With harmonic transition-state theory on RPBE//rev-vdW-DF2, we obtain for the reaction Ru(C2H5)Cp(CO)2* → Ru(C2H5)Cp(CO)* + CO* on Ru(0001) precovered with 1.9 (Cp) per nm² (cell cross-section 1.59 nm^2) (remark: may be too fast, as any rise to the separated fragments isn't counted; the reactant is unbound in this method, so this means little) a log10 of the forward rate constant in s⁻¹ (200 °C) of 13.0, a log10 of the forward rate constant in s⁻¹ (300 °C) of 13.1 and a log10 of the forward rate constant in s⁻¹ (400 °C) of 13.1.
Calculations on the reaction Mo((CH3)3CN)2(N(CH3)2)2* + O* → Mo(CH3C(CH2)(CH3)N)((CH3)3CN)(N(CH3)2)2* + OH* on Mo(111) with harmonic transition-state theory on rev-vdW-DF2 (remark: this method missed its lab check on barriers) yield a log10 of the forward rate constant in s⁻¹ (200 °C, per site at unit coverages) of 5.5, a log10 of the forward rate constant in s⁻¹ (300 °C, per site at unit coverages) of 6.8, a log10 of the forward rate constant in s⁻¹ (400 °C, per site at unit coverages) of 7.7 and a log10 of the backward rate constant in s⁻¹ (300 °C, per site at unit coverages) of 9.1.